DFT results

MACE-MPA-0 (machine-learned potential) predicts that Hf5Mn4Cu in P4/mmm has a GH of 70.02 GPa, a Young's modulus E in the Hill approximation of 176.5 GPa, an elastic stiffness coefficient c11 of 227.6 GPa, an elastic stiffness coefficient c12 of 67.12 GPa, an elastic stiffness coefficient c13 of 77.77 GPa and an elastic stiffness coefficient c33 of 204.6 GPa.

SCAN predicts that ZrTaNi₂Au₂Al₂ in P3m1 has a mean density of states in a window of roughly ±0.2 eV centred on EF of 0.410 states/eV per atom.